DFT results

intermetallic ScZr2Cu2 (space group P4/mbm) / r2SCAN / spectral width of the indefinite-permittivity range: 0.00 eV / avg. Im ε_inter for λ from 800 to 2500 nm: 51
sodium tantalum fluoride (Na3TaF8) (space group C2/c) / r2SCAN shifted to the HSE06 gap / n(0): 1.47 / optical dielectric constant: 2.15 / n(589 nm): 1.47 / long-wavelength birefringence: 0.027 / Δn at 589 nm: 0.028 / Abbe value: 79